We ran r2SCAN+rVV10 on H2Br3 in P-1 and found that its formation energy is -0.19 eV/atom. We ran r²SCAN on KCrTe2 in Fd-3m and found that its calculated band gap is 0.29 eV. We ran HSE06 on CsPb2IBr4 in I4/mcm and found that its calculated band gap is 3.27 eV. When BaSrI4 in P2/m is calculated with DD-r2SCANH with spin-orbit coupling, the excess of the least direct gap over the band gap by DD-r2SCANH is 0.01 eV. We ran r2SCAN+rVV10 on rhombohedral TiPbBr6 in R-3 and found that its formation energy is -1.18 eV/atom. When trigonal Y2AgLiTe4 in P3m1 is calculated with HSE06, the magnetic moment is 0.00 μB/atom. We ran r²SCAN on tetragonal CsBF6 in I-4m2 and found that its magnetic moment is 0.00 μB/atom. When tetragonal CuEuAs in I41md is calculated with r²SCAN, the formation energy is -0.95 eV/atom. We ran r²SCAN on hexagonal TaHfLuO6 in P-6 and found that its density is 11.93 g/cm³, its energy above competing phases is 157 meV/atom and its cohesive energy is 7.43 eV/atom. We ran r²SCAN on rhombohedral Ba5Fe11O23B in R3 and found that its magnetic moment is 0.12 μB/atom. When ScNiP in P-62m is calculated with r²SCAN, the formation energy is -1.23 eV/atom. When rhombohedral NiSiO6H6 in R3 is calculated with r2SCAN+U+rVV10, the density is 3.30 g/cm³ and the energy above competing phases is 38 meV/atom. When RbSnIO6 in P6322 is calculated with r2SCAN+rVV10, the volume is 16.8 Å³/atom. We ran r2SCAN+D3 on cubic K2PtBr6 in Fm-3m and found that its formation energy is -1.15 eV/atom. Measurements on it find a formation enthalpy of -1021.3 kJ/mol (298 K). When krettnichite (PbMn2V2O10H2) is calculated with r2SCAN+rVV10, the largest atomic moment is 3.25 μB, the magnetisation is 0.00 T and the lead of parallel spins over the best other order is -9 meV per magnetic atom. When PbWS2 in P63/mmc is calculated with r²SCAN, the magnetic moment is 0.00 μB/atom.